Simulation summary

## cubic GaCdSc₂ in Fm-3m, same cell size and shape as Sc₂ZnGa
HSE06 results
theoretical band gap E_g: 0.00 eV